bond scission in a free FeI2(CO) molecule to form FeI2 and CO
functional: ωB97M-V//ωB97X-D3(BJ)
remark: not checked against measurements
bond dissociation energy at 0 K: 0.52 eV